First-principles data

PBEsol gives PbZn3Se2Te2 in Pm a volume of 28.1 Å^3/atom.

LDA predicts that PtPd2NiSi4 in Pm (+1.5% equibiaxial strain in (001), other strain components zero) has a density of states within about 0.2 eV of the Fermi energy of 0.290 states/eV per atom, a strain-induced change in total energy of 7.783 meV per atom and an average in-plane normal stress (+ tensile, − compressive) of 5.746 GPa.

PBE+D3(BJ) predicts that CsCNS in Pnma has an electron effective mass m* of 0.90 m_0.

PBEsol gives Ti5Ge3 in P63/mcm ((0001) in-plane biaxial strain of -1%) a density of states within about 0.4 eV of the Fermi energy of 0.731 states/eV per atom, a strain-induced change in total energy of 4.599 meV per atom and an average in-plane normal stress (+ tensile, − compressive) of -3.904 GPa.

HSE06@PBE predicts that trigonal selenium (-2.25% [11-20] uniaxial strain, lateral dimensions fixed) has a calculated band gap of 1.46 eV. Experiment gives unstrained Se (hexagonal, P3121) a band gap of 1.74 eV (300 K, direct).

SCAN predicts that BaAl2TiO6 in P4/mmm has an electron effective mass m* of 1.04 m_0.

SevenNet-l3i5 (machine-learned potential) predicts that Hg3Al2S6 in R3 has an E_form of -0.53 eV atom⁻¹.

PET-OMat-S (machine-learned potential) predicts that NbRuN2 in P-6 (at 6 GPa) has a volume of 11.0 Å^3/atom.

PBE predicts that NbMo4 in I4/mmm has a ρ of 9.549 g/cm^3, an average nearest-neighbor distance of 2.656 Å, a lattice constant a of 2.656 Å, a unit-cell parameter c of 23.50 Å and a ⟨d⟩ from the Nb site to its 12 NNs of 2.921 Å.

PET-OMat-S (machine-learned potential) gives Al5GaN6 in P31m (-1.5% uniaxial strain along [0001]) a volume of 10.7 Å^3/atom.

RPBE predicts that cubic perovskite barium zirconate (under uniaxial strain of +2% in the [111] direction) has a strain-induced change in total energy of 3.771 meV per atom and a σ (uniaxial, tension positive) of 4.017 GPa.

MACE-MPA-0 (machine-learned potential) gives CrFeGa2 in P4/mmm (+0.8% uniaxial strain along [110]) a volume of 13.5 Å^3/atom.